First-principles data

H loss from Si2H6* to give SiH3SiH2* and H* on the Si-terminated (10-12) facet of TaSi2 already carrying 9.2 Cl adatoms per nm², 1.53 nm² cell / rev-vdW-DF2 (remark: this method missed its lab check on clean surfaces' barriers; the surface itself rearranges; the layer rearranges into a lower form than its reference; it may split as it lands; the layer has a lower arrangement that the search missed; counts from the reactant's rearranged layer; the top may be too high, as its layer is in a higher form than the reactant's; may include a further rebuilding of the surface; the layer is metastable; no saddle was found on the path) / energy of the proposed path's top above the adsorbed reactant: 1.55 eV
the reaction H2* → 2 H* on Ir(111) precovered with 7.8 Cl per nm², 1.03 nm² cell / RPBE//rev-vdW-DF2 (remark: the search may have missed a lower arrangement of the layer; no saddle was found on the path) / energy of the proposed path's top above the adsorbed reactant: 0.18 eV / energy of the proposed path's top above the separately adsorbed products: 0.29 eV / energy of the proposed path's top relative to the gas-phase reactant: 0.26 eV